Computed values

Compound; Symmetry; Method; Ta–neighbour distance averaged over the 10 closest atoms [Å]
orthorhombic ordered Ta₁.₅Nb₂.₅Si₃; Amm2; r²SCAN; 2.788